DFT results

hybrid DFT (HSE06) predicts that Mg4TeS3 [Cm] has an average volume per atom of 25 Å3/atom.